First-principles data

r2SCAN+SOC predicts that Nb$_{6}$Pt$_{3}$CuNi$_{2}$ (No. 12) (at a pressure of 10 GPa) has a density of states within about 0.4 eV of the Fermi level of 0.609 states/eV per atom.

r2SCAN predicts that Ca$_{2}$Y$_{4}$Pt$_{5}$Au (No. 139) has a density of states within about 0.4 eV of the Fermi level of 0.496 states/eV per atom and an energy of mixing from CaY2Au3 and CaY2Pt3 in the P4/mmm structure of 8.442 meV/atom.

WC predicts that Mg$_{2}$Rh$_{2}$Ge (No. 12) has a density of states within about 0.4 eV of the Fermi level of 0.422 states/eV per atom.

r2SCAN+rVV10 predicts that Al$_{8}$As$_{3}$N$_{5}$ (No. 119) has a density of states within about 0.4 eV of the Fermi level of 0.146 states/eV per atom.

optB88-vdW predicts that TiMo3Se2Te6 (P3m1) has a density of states within about 0.4 eV of the Fermi level of 0.325 states/eV per atom.

r2SCAN+rVV10 gives SrAg$_{2}$AlGe (No. 5) a density of states within about 0.4 eV of the Fermi level of 0.354 states/eV per atom.

r2SCAN+rVV10 gives Ta$_{3}$NbAs$_{4}$S$_{4}$ (No. 6) a density of states within about 0.4 eV of the Fermi level of 0.576 states/eV per atom.

HISS predicts that Ti3Fe2Ni (P4/mmm) has a density of states within about 0.4 eV of the Fermi level of 0.501 states/eV per atom.

HISS+SOC predicts that LaPd$_{2}$As$_{2}$ (No. 69) has a density of states within about 0.4 eV of the Fermi level of 0.229 states/eV per atom.

AM05 predicts that NbSi$_{2}$ (niobium disilicide) (No. 11) has a density of states within about 0.4 eV of the Fermi level of 0.405 states/eV per atom.

optB86b-vdW predicts that TaMoS4 (P1) has a density of states within about 0.4 eV of the Fermi level of 0.492 states/eV per atom.

optB88-vdW gives FeIr3 (P2/m) a density of states within about 0.4 eV of the Fermi level of 1.077 states/eV per atom and a largest spin moment on one atom of 2.567 μB.